Q: What does EAM (force field) give for tetragonal AgTi4 [#139] (+1.5% [100]/[001] shear strain)?
A: The strain energy Es is 0.648 meV/atom and the tangential stress is 0.762 GPa.

Task: estimate the DFT (LDA) result for monoclinic Au4Ba3Sn2Sr [#5].
Answer: density of states N(E) averaged over approximately EF ± 0.4 eV 0.436 states/eV per atom

Task: estimate the DFT-r2SCAN result for Al5As2Sb3 [R-3m] (-3% biaxial strain in the (11-20) plane, other dimensions held).
Answer: lowest ω_opt(Γ) (< 0 if imaginary) 53.29 1/cm

Q: What does HSE06+D3(BJ) give for orthorhombic At3Sc [#63] (remark: without LO-TO splitting)?
A: The maximum zone-center phonon frequency (no LO-TO splitting) is 233 1/cm.

Q: What does r2SCAN+rVV10 give for cubic NiPt3Si8 [#221]?
A: The density of states N(E) averaged over approximately EF ± 0.4 eV is 0.279 states/eV per atom.

Task: estimate the rVV10 result for trigonal GeSSe5Sn2 [#156] (+3.6% [11-20]/[1-100] shear strain).
Answer: strain energy Es 2.734 meV/atom and tangential stress 0.911 GPa

Q: What does PET-OMat-S (machine-learned potential) give for Pt7Zn [Fm-3m] (remark: without LO-TO splitting)?
A: The maximum zone-center phonon frequency (no LO-TO splitting) is 195 1/cm.

Task: estimate the PET-OMAD-S (machine-learned potential) result for monoclinic Ge3HfO8 [#12].
Answer: arithmetic mean of the Voigt and Reuss shear moduli 117.5 GPa, Hill Young's modulus EH 299.7 GPa, Poisson's ratio (Hill) 0.275, vL (polycrystal) 7.275 km s⁻¹, polycrystalline shear wave velocity 4.052 km s⁻¹ and θD^el 620.7 K

Task: estimate the DFT-r2SCAN result for NaCrTiS4 [Cm].
Answer: magnetic moment per atom 0.43 μB/atom

Task: estimate the DFT-PBEsol result for Li2Ga2Se3Te [C2] (remark: without LO-TO splitting).
Answer: maximum zone-center phonon frequency (no LO-TO splitting) 343 1/cm

Q: What does OFR2 give for tetragonal CoGa2Ni [#123]?
A: The density of states N(E) averaged over approximately EF ± 0.2 eV is 0.466 states/eV per atom and the mean magnitude of the group velocity on the Fermi surface is 4.374 10⁵ m/s.

Q: What does revTPSS give for cubic zinc telluride (ε_[001] = -1.2%, uniaxial)?
A: The strain energy Es is 0.904 meV/atom and the tension-positive uniaxial stress is -0.472 GPa.

Q: What does DFT-PBEsol give for triclinic Br5CsRb3Tl [#1] (remark: doubtful)?
A: The electron effective mass m* is 0.62 m_e.

Q: What does DFT-HSE06 give for InGa4Al3Sb8 [R3m]?
A: The volume per atom is 29.8 Å^3/atom.

Q: What does DFT-r2SCAN give for tetragonal CuHf4Sc [#123]?
A: The ρ(300 K) is 74.4 uOhm cm.

Task: estimate the DFT-r2SCAN result for hexagonal Al5Si [#189].
Answer: ΔHf 0.13 eV atom⁻¹

Task: estimate the DFT-PBEsol result for tetragonal MgS2SeZn2 [#119] (remark: without LO-TO splitting).
Answer: maximum zone-center phonon frequency (no LO-TO splitting) 363 1/cm

Task: estimate the DFT-r2SCAN result for rhombohedral Al2Ga3NP4 [#160] (remark: without LO-TO splitting).
Answer: maximum zone-center phonon frequency (no LO-TO splitting) 601 1/cm

Q: What does DFT-r2SCAN give for monoclinic Ag2O4Rb2Th [#12]?
A: The theoretical minimum direct band gap is 2.722 eV.

Task: estimate the WC result for trigonal barium aluminum silicate [#147] (remark: doubtful: it includes the strain energy of another functional's geometry).
Answer: ΔHf -3.00 eV atom⁻¹
As measured, BaAl2Si2O8 (phase not stated) has a formation enthalpy of -4222.1 kJ/mol (298 K).

Task: estimate the DFT-PBEsol result for Fr2Li3Cl5 [C2/m].
Answer: static dielectric constant 10.5

Q: What does DFT-r2SCAN give for orthorhombic Ge4Sn [#74] ((100) in-plane biaxial strain of +2.4%)?
A: The lowest ω_opt(Γ) (< 0 if imaginary) is 50.89 1/cm.

Task: estimate the DFT-HSE06 result for monoclinic BiGaGe2Se5 [#8].
Answer: electron effective mass m* 0.43 m_e

Q: What does PBEsol+DMFT give for tetragonal NiPd2Ta [#123] ((001) in-plane biaxial strain of -3.6%)?
A: The maximum PM-phase persistent d-shell moment is 0.114 μ_B, the maximum instantaneous local moment of a d shell is 1.032 μ_B and the effective mass enhancement is 1.088.